DFT results

## tetragonal AlCu4GaY [I-4m2]
DFT-LDA results
remark: doubtful: it includes the strain energy of another functional's geometry
mixing energy relative to YCu4Al2 and YCu4Ga2 in the I4/mmm structure: -4.356 meV/atom